Computed values

Formula	Space group	Case	Theory	Remark	Equilibrium activation energy of diffusion by Ru vacancies, from its most stable site (Ru-rich) [eV]	Equilibrium activation energy of diffusion by Si vacancies, from its most stable site (Ru-rich) [eV]	Equilibrium activation energy of diffusion by Ru vacancies, from its most stable site (Si-rich) [eV]	Equilibrium activation energy of diffusion by Si vacancies, from its most stable site (Si-rich) [eV]
ruthenium monosilicide (RuSi)	Pm-3m, cubic	Ag impurity, chemical-potential range limited by precipitation of the pure elements or by vacancies forming spontaneously, without other compounds as competing phases	optB86b-vdW on r2SCAN geometries	the same calculation in r2SCAN missed its lab check; may not be converged with the cell's size; this route is in doubt	6.08	2.39	4.27	3.00